BaSrZr$_{2}$O$_{6}$ (space group Cmmm, orthorhombic) | HSE06 | net magnetic moment: 0.00 μB/atom
ScNb3Mn4Be4 (space group Pmm2), (001) surface | r²SCAN | surface energy: 2.04 J/m2
MnTi$_{3}$Se$_{6}$S$_{2}$ (space group C2/m, monoclinic) | r²SCAN+rVV10 | volume: 21.1 Å³/atom
Mo2MnB2 (space group P4/mbm) | r²SCAN | density: 8.36 g/cm³ | energy above competing phases: -64 meV/atom | cohesive energy: 5.87 eV/atom | states at Fermi level: 0.33 per eV per atom
Ag$_{3}$PtSbTe$_{4}$ (space group Pbca, orthorhombic) | r²SCAN+rVV10 | volume: 25.1 Å³/atom
Ti$_{3}$MoN$_{5}$ (space group I-4, tetragonal) | r²SCAN | computed band gap: 0.41 eV
InV$_{2}$O$_{6}$ (space group P2$_{1}$/m, monoclinic) | r²SCAN | formation energy: -2.35 eV/atom
ZrTiVMnGe$_{2}$ (space group Pmc2$_{1}$, orthorhombic) | r²SCAN | bulk modulus: 124 GPa
(116)-oriented InGe$_{2}$As surface (space group I-42d, tetragonal) | r²SCAN | surface energy: 0.61 J/m2
BiGe4Te5 (space group Immm) | r²SCAN+rVV10 | net magnetic moment: 0.00 μB/atom
IrSiP (space group Pmn2$_{1}$, orthorhombic) | r²SCAN | computed band gap: 0.11 eV
MgTi$_{3}$Mn$_{2}$Pd$_{2}$ (space group P4/mmm, tetragonal) | r²SCAN+rVV10 | bulk modulus: 156 GPa
Be$_{2}$B$_{6}$O$_{11}$ (space group P-1, triclinic) | PBEsol | shear modulus: 160 GPa | Young's modulus: 397 GPa
K$_{2}$NiN$_{2}$H$_{2}$ (space group C2/m, monoclinic) | r²SCAN+rVV10 | net magnetic moment: 0.00 μB/atom
Ti2TaC (space group P21/m) | r²SCAN | volume: 14.4 Å³/atom
Au$_{2}$SiTe$_{3}$ (space group P2$_{1}$/c, monoclinic), treated as non-magnetic | r²SCAN+rVV10 | computed band gap: 0.17 eV
(31-1)-oriented iron monosilicide surface (space group C2/m, monoclinic) | r²SCAN | work function: 4.47 eV
Bi$_{2}$IrO$_{5}$ (space group C2/c, monoclinic) | r²SCAN (remark: the magnetic order is undecided) | largest atomic moment: 0.30 μB | magnetisation: 0.00 T | size of the spin polarisation at Fermi level: 0.00 % | lead of parallel spins over the best other order: -1 meV per magnetic atom
NaInSb (space group P-3m1) | r²SCAN+rVV10 | density: 4.64 g/cm³ | energy above competing phases: 42 meV/atom | cohesive energy: 2.53 eV/atom | states at Fermi level: 0.01 per eV per atom
YFeCo (space group Imma) | r²SCAN | shear modulus: 49 GPa | Young's modulus: 126 GPa
(10-14)-oriented CaNbO$_{3}$ surface (space group R3c, rhombohedral) | r²SCAN | surface energy: 1.24 J/m2
scandium(III) fluoride (space group P3$_{1}$21, trigonal) | r²SCAN | density: 3.33 g/cm³ | energy above competing phases: 132 meV/atom | cohesive energy: 5.79 eV/atom; vs expt.: ScF3 (Pm-3m): density = 2.5 g/cm³, cohesive energy = 5.86 eV per atom (heats of formation)
Cu$_{9}$Nb$_{10}$F$_{60}$ (space group I4/m, tetragonal) | r²SCAN+U | density: 2.28 g/cm³ | energy above competing phases: 43 meV/atom
barringerite (diiron phosphide), (20-21) face | r²SCAN | surface energy: 1.55 J/m2